[PBE0-D3(BJ)//ωB97X-D3(BJ)] gas-phase ion-pair formation e⁻ + InCl2(NEtMe) → InCl(NEtMe)⁺ (rearranged) + Cl⁻ + e⁻ (remark: not checked against measurements): thermodynamic energy threshold E_thr at 0 K = 7.14 eV
[ωB97M-V//ωB97X-D3(BJ)] the gas-phase dissociative ionization e⁻ + MoClBr → MoCl⁺ + Br + 2 e⁻ (remark: not checked against measurements): thermodynamic energy threshold E_thr at 0 K = 11.25 eV
[B2GP-PLYP-D3(BJ)//ωB97X-D3(BJ)] gas-phase dissociative ionization e⁻ + InF3(NCMe) → InF2(NCMe) + F⁺ + 2 e⁻, NCMe: acetonitrile (remark: not checked against measurements): thermodynamic energy threshold E_thr at 0 K = 22.15 eV
[ωB97M-V//ωB97X-D3(BJ)] gas-phase dissociative electron attachment e⁻ + SiH3(SiMe3) → SiH3 + SiMe3⁻ (remark: not checked against measurements): thermodynamic energy threshold E_thr at 0 K = 2.49 eV
[CCSD(T)//ωB97X-D3(BJ)] gas-phase dissociative ionization e⁻ + Ru(allyl)Br → Ru(allyl)⁺ + Br + 2 e⁻ (remark: not checked against measurements): thermodynamic energy threshold E_thr at 0 K = 10.22 eV
[r²SCAN-D4//ωB97X-D3(BJ)] electron-attachment-induced cleavage of vapor-phase CH2FCHF2 into neutral CH2FCF2 and the atomic hydrogen anion, parent molecule: 1,1,2-trifluoroethane (remark: not checked against measurements): thermodynamic energy threshold E_thr at 0 K = 3.35 eV
[ωB97M-V//ωB97X-D3(BJ)] formation of the PF3⁺/F⁻ ion pair in electron collisions with free PF4 molecules (remark: not checked against measurements): thermodynamic energy threshold E_thr at 0 K = 10.37 eV
[B2GP-PLYP-D3(BJ)//ωB97X-D3(BJ)] gas-phase electron-impact dissociative ionization SiN + e⁻ → N⁺ + Si + 2e⁻, parent molecule: silicon mononitride (remark: not checked against measurements): thermodynamic energy threshold E_thr at 0 K = 18.78 eV
[CCSD(T)//ωB97X-D3(BJ)] CO⁺ + FeCl(CO) + 2e⁻ fragmentation channel of gas-phase FeCl(CO)2 under electron impact (remark: not checked against measurements; a ground state's spin is unsure): thermodynamic energy threshold E_thr at 0 K = 14.71 eV
[ωB97M-V//ωB97X-D3(BJ)] the gas-phase dissociative ionization e⁻ + TiF(NH3) → Ti(NH3) + F⁺ + 2 e⁻ (remark: not checked against measurements; a ground state's spin is unsure): thermodynamic energy threshold E_thr at 0 K = 23.42 eV
[CCSD(T)//ωB97X-D3(BJ)] gas-phase EI fragmentation SiH2FCl + e⁻ → [SiH2Cl]⁺ + F + 2e⁻ (remark: not checked against measurements): thermodynamic energy threshold E_thr at 0 K = 14.48 eV
[r²SCAN-D4//ωB97X-D3(BJ)] formation of the AlCl⁺/I⁻ ion pair in electron collisions with free AlClI molecules (remark: not checked against measurements): thermodynamic energy threshold E_thr at 0 K = 7.88 eV
[CCSD(T)//ωB97X-D3(BJ)] formation of the Fe(CO)⁺/Br⁻ ion pair in electron collisions with free FeBr(CO) molecules (remark: not checked against measurements): thermodynamic energy threshold E_thr at 0 K = 7.80 eV
[B2GP-PLYP-D3(BJ)//ωB97X-D3(BJ)] reaction InCl3(AsH3)(g) + e⁻ → InCl3⁻(g) + AsH3⁺(g) + e⁻ (remark: not checked against measurements): thermodynamic energy threshold E_thr at 0 K = 7.91 eV
[r²SCAN-D4//ωB97X-D3(BJ)] gas-phase dissociative ionization e⁻ + MnCp(OH) → MnCp + OH⁺ + 2 e⁻ (remark: not checked against measurements): thermodynamic energy threshold E_thr at 0 K = 17.02 eV
[ωB97M-V//ωB97X-D3(BJ)] gas-phase dissociative electron attachment e⁻ + SiI(NMe2)3 → SiI(NMe2)2⁻ + NMe2 (remark: not checked against measurements): thermodynamic energy threshold E_thr at 0 K = 2.05 eV